Calculated properties

La₈PtAu₂, (110) slab, ~10 Å thick, indexed on the ordered crystal's axes, outermost La replaced by Y by vdW-DF3-opt2 => work function 3.2 eV
IrCo5Ni (I4mm) by r²SCAN (remark: doubtful) => volume 11 Å³ per atom
Au₂Cu₂Sn (I4mm), substitutional Pd on the Au site (Pd(Au)) (10-fold site), site fraction 1/10 by N12 (remark: doubtful: it includes the strain energy of another functional's geometry) => substitution energy -0.4 eV
Sc2TeS (P63/mmc), (11-20) surface, 3.8 Å film by GGA-PBEsol => surface energy 0.8 J/m²
Ag₇Cu₂ (R3̄) by r²SCAN => lattice constant a 4.925 Å, lattice constant c 20.66 Å
V2AlC MAX phase (P63/mmc), Hf substituting for V, 1 in 16 by mBEEF (remark: doubtful: it includes the strain energy of another functional's geometry) => substitution energy 0.3 eV
RhCu (I4₁/amd) by HSE12 => calculated band gap 0.0 eV
BaPdP (P6₃/mmc), (112̄0) face, film 4.2 angstroms in thickness by GGA-PBEsol => density of states within about 0.2 eV of the Fermi level 1.048 states/eV per atom
ordered SnSSe₀.₇₅Te₀.₂₅ (Pm), neutral S monovacancy (V(S)) (site 4 of 4), supercell size: 24 atoms, reference: pure elements by rVV10 => formation energy 1.3 eV
RuCoAl₂ (Pmm2), neutral C interstitial defect (Cᵢ), supercell size: 24 atoms, reference: pure elements by SevenNet-l3i5 (machine-learned potential) => formation energy 2.1 eV
LuHOSe (P2₁/m), (100) face, film 15.2 angstroms in thickness by optPBE-vdW => calculated smallest direct gap 2.559 eV
Ag₈In₂Ga (C2/m) by MACE-MPA-0 (machine-learned potential) => volume 19 Å³ per atom
Np₂Pt₂In (P4/mbm), (100) face, film 3.8 angstroms in thickness by DFT-LDA (remark: not the ground state) => calculated band gap 0.0 eV
HfRhNiSn (F-43m) by SevenNet-0 (machine-learned potential) => lowest optical phonon at the zone centre (negative if imaginary) 39.63 cm⁻¹
diindium trisulfide (In₂S₃) (Cm), 2D form, layer number N = 1 by mTASK (remark: doubtful) => electron affinity 4.4 eV
NiAs-type AlP (P63/mmc) by MS1 => density of states within about 0.4 eV of the Fermi level 0.149 states/eV per atom